When KLi<sub>6</sub>RuO<sub>6</sub> (potassium lithium ruthenium oxide) in R-3m, No. 166 is calculated with HSE06, the computed lowest direct bandgap is 3.30 eV. When C<sub>11</sub>H<sub>10</sub>N<sub>4</sub> in P-1, No. 2 is calculated with r2SCAN+rVV10, the computed lowest direct bandgap is 3.08 eV. We ran HSE06 on Na5InBr6 in C2/m and found that its computed lowest direct bandgap is 3.88 eV and its computed electronic band gap E<sub>g</sub> with SOC included is 3.86 eV. We ran HSE06 on CaYNiSe<sub>3</sub> (calcium yttrium nickel selenide) in C2/m, No. 12 and found that its computed lowest direct bandgap is 1.42 eV. We ran HSE06 on Ca<sub>2</sub>O<sub>2</sub>H<sub>2</sub>IBr in Cm, No. 8 and found that its computed lowest direct bandgap is 4.88 eV, its computed electronic band gap E<sub>g</sub> with SOC included is 4.76 eV and its computed minimum direct band gap with spin-orbit coupling is 4.76 eV. We ran HSE06 on GdPaO<sub>4</sub> (gadolinium protactinium oxide) in R-3m, No. 166 and found that its computed lowest direct bandgap is 5.04 eV and its computed electronic band gap E<sub>g</sub> with SOC included is 4.80 eV. We ran HSE06 on YBi<sub>3</sub>S<sub>6</sub> (yttrium bismuth sulfide) in P2<sub>1</sub>/m, No. 11 and found that its computed lowest direct bandgap is 2.00 eV, its computed electronic band gap E<sub>g</sub> with SOC included is 1.21 eV and its computed minimum direct band gap with spin-orbit coupling is 1.39 eV. We ran HSE06 on C<sub>16</sub>H<sub>16</sub>BeN<sub>2</sub>O<sub>3</sub> in P-1, No. 2 and found that its computed lowest direct bandgap is 3.22 eV and its computed electronic band gap E<sub>g</sub> with SOC included is 3.20 eV. When Cu[B(OH)4]Cl in P4/n is calculated with HSE06, the computed lowest direct bandgap is 4.05 eV. When Ce<sub>2</sub>RbSbS<sub>8</sub> in Cm, No. 8 is calculated with HSE06, the computed lowest direct bandgap is 1.90 eV, the computed electronic band gap E<sub>g</sub> with SOC included is 1.74 eV and the computed minimum direct band gap with spin-orbit coupling is 1.74 eV. When CoYB<sub>5</sub>O<sub>10</sub> in P2<sub>1</sub>/c, No. 14 is calculated with HSE06, the computed lowest direct bandgap is 5.05 eV. We ran HSE06 on Cs<sub>3</sub>HoY<sub>2</sub>S<sub>6</sub> (cesium holmium yttrium sulfide) in C2/m, No. 12 (remark: 4f levels left out) and found that its computed lowest direct bandgap is 3.38 eV. When Pb<sub>3</sub>Zr<sub>2</sub>TiO<sub>9</sub> (lead zirconium titanium oxide) in P3m1, No. 156 is calculated with HSE06, the computed lowest direct bandgap is 4.01 eV, the computed electronic band gap E<sub>g</sub> with SOC included is 3.75 eV and the computed minimum direct band gap with spin-orbit coupling is 3.75 eV. We ran HSE06 on KV2SbO8 in C2/m and found that its computed lowest direct bandgap is 4.65 eV, its computed electronic band gap E<sub>g</sub> with SOC included is 4.35 eV and its computed minimum direct band gap with spin-orbit coupling is 4.65 eV. We ran r2SCAN+rVV10 on Ta<sub>4</sub>OTe<sub>9</sub>I<sub>4</sub> in C2/c, No. 15 and found that its computed lowest direct bandgap is 0.63 eV and its computed electronic band gap E<sub>g</sub> with SOC included is 0.61 eV. When ThNd<sub>2</sub>PN<sub>5</sub> in I4/mcm, No. 140 is calculated with HSE06 (remark: 4f levels left out), the computed lowest direct bandgap is 2.21 eV, the computed electronic band gap E<sub>g</sub> with SOC included is 2.13 eV and the computed minimum direct band gap with spin-orbit coupling is 2.19 eV.